compound, space group, method, result
MgRhPt, Imma, r²SCAN, volume per atom 16.5 Å3/atom
Sr₄AsP₂, I4̄2d, r²SCAN+rVV10, interband ε2 at 3 eV 10; interband ε2 at 5 eV 8.1
BiAu₃, Pmmn, r²SCAN, gold 5d occupation number per atom 9.7; mean energy of the filled gold 5d states measured from the Fermi level -4.43 eV; bismuth 6s occupation number per atom 2.0; mean energy of the filled bismuth 6s states measured from the Fermi level -11.11 eV; bismuth 6p occupation number per atom 3.2; mean energy of the filled bismuth 6p states measured from the Fermi level -3.66 eV
NiCu₂F₆, C2/c, r²SCAN+U, Cu–F nearest-neighbor distance 1.84 Å; Ni–F nearest-neighbor distance 1.96 Å